Simulation summary

SiGe [#187], under biaxial strain of +1% in the (0001) plane, other dimensions fixed / GFN1-xTB (tight binding) / E(ε) − E(0): 2.590 meV atom⁻¹ / avg. in-plane stress (+ = tension): 1.735 GPa
SnSSe [I212121], on the lattice of GeSSe / hybrid DFT (HSE06) / calculated minimum direct band gap: 2.501 eV